First-principles data

Task: estimate the r2SCAN+rVV10 result for aniline adsorbed on Ir(111), with a quarter layer of O in fcc hollows (2×2) (coverage 0.98 per nm², intact) (remark: a bond of the surface opens).
Answer: shortest bond from adsorbate C to surface Ir 2.13 Å, shortest bond from adsorbate N to surface Ir 2.14 Å, shortest bond from adsorbate C to surface O 1.39 Å, largest change in C-C bond length on adsorption 0.129 Å, largest change in C-N bond length on adsorption 0.046 Å and largest change in C-H bond length on adsorption 0.022 Å

Task: estimate the rev-vdW-DF2 result for CH3CNCH3 adsorbed on the Al/Ir-terminated IrAl(110) surface.
Answer: shortest bond from adsorbate C to surface Ir 1.99 Å, shortest bond from adsorbate C to surface Al 2.52 Å, shortest bond from adsorbate N to surface Al 2.09 Å, shortest bond from adsorbate N to surface Ir 2.25 Å, C-C bond length within the adsorbate 1.50 Å and longest C-N bond length within the adsorbate 1.47 Å

Q: What does rev-vdW-DF2 give for Ir(acac)3 adsorbed on Si-terminated IrSi(011) (axes b < a < c) (acac: acetylacetonate)?
A: The shortest bond from adsorbate C to surface Ir is 2.17 Å, the shortest bond from adsorbate O to surface Si is 1.76 Å, the shortest bond from adsorbate C to surface Si is 1.99 Å, the longest C-C bond length within the adsorbate is 1.53 Å, the longest Ir-O bond length within the adsorbate is 2.06 Å and the longest C-O bond length within the adsorbate is 1.50 Å.